Within GGA-PBEsol, Ca1 Sr1 Te4 [P4/nbm, no. 125] (remark: without LO-TO splitting) is found to have an ω_max(Γ) of 184 cm^-1.

Co1 Ni1 O4 Zn1 [Imma, no. 74] was studied in PET-OMat-S (machine-learned potential) (remark: without LO-TO splitting), where its ω_max(Γ) equals 640 cm^-1.

Ni7 Zr1 [P-6m2, no. 187] was studied in PET-OMat-S (machine-learned potential) (remark: without LO-TO splitting), where its ω_max(Γ) equals 270 cm^-1.

Ga5 Ni2 Rh1 Ru2 [R-3m, no. 166] was studied in SevenNet-l3i5 (machine-learned potential) (remark: without LO-TO splitting), where its ω_max(Γ) equals 231 cm^-1.